Computed values

P3 S1 Y4 in #139 by r2SCAN+rVV10 → volume 22.2 Å³/atom